Calculated properties

At the HISS level, the Co_{Hf} defect in monoclinic hafnia (spin state with total moment 4 μB for defect charge -1 and 3 μB for defect charge -2) (remark: the host also self-traps holes; from an extrapolated curve; such barriers missed their lab check, and real ones can be far lower) shows a classical barrier for hole capture at charge state -2 (configuration-coordinate diagram) of 0.51 eV.